With WC, we obtain for Cd₄O₅Sr (I4/m) a volume of 13.6 Å3/atom.
Calculations on Cu4AgIn (Cmmm) with DFT-r2SCAN (remark: without LO-TO splitting) yield a highest Γ-point phonon frequency of 217 cm-1.
Calculations on Nb₂S₈TaZr (P3m1) with rVV10 yield a ΔE_f of -1.22 eV per atom.
With DFT-HSE06, we obtain for Al₆As₅N (P31m) a theoretical E_gap of 1.56 eV.